Within hybrid DFT (HSE06), a titanium interstitial defect in monoclinic HfO$_2$ (charge -1, spin 1/2, about C1 symmetry, nucleus: O with 1 Ti at 2.15 Å and 4 Hf at 2.15 to 2.27 Å, 2.15 Å from the atom with the most spin) is found to have an isotropic ¹⁷O HFCC of -9.33 MHz, a uniaxial hyperfine constant b of the oxygen-17 nucleus (A∥ = a + 2b) of -0.57 MHz, a C$_Q$(¹⁷O) of 1.57 MHz, an EFG asymmetry parameter η of 0.51, a net unpaired spin inside the atomic Voronoi polyhedron of 0.003 electrons and a site-projected net spin of s character (PAW sphere) of 0.001 electrons. C on Si's site in alpha-quartz SiO2 (P3221) (charge +1, spin 1/2, about C1 symmetry, nucleus: O with 1 Si at 1.66 Å, with the most spin) was studied in r2SCAN on HSE06 geometries (remark: in a test radical the isotropic part was over 25% off the all-electron value), where its isotropic ¹⁷O HFCC equals -93.4 MHz and its uniaxial hyperfine constant b of the oxygen-17 nucleus (A∥ = a + 2b) equals -132 MHz. Within DD-PBE0 on HSE06 geometries, the carbon–nitrogen complex ($\mathrm{C_{Al}}$–$\mathrm{N_{O}}$) in corundum (Al$_2$O$_3$) (charge -1, spin 1/2, about C1 symmetry, nucleus: O with 1 C at 1.44 Å and 3 Al at 1.94 to 2.13 Å, 1.44 Å from the atom with the most spin) (remark: this charge is never the stable one) is found to have an isotropic ¹⁷O HFCC of -18.4 MHz, a uniaxial hyperfine constant b of the oxygen-17 nucleus (A∥ = a + 2b) of -10.9 MHz, a C$_Q$(¹⁷O) of -8.76 MHz and a net unpaired spin inside the atomic Voronoi polyhedron of 0.053 electrons.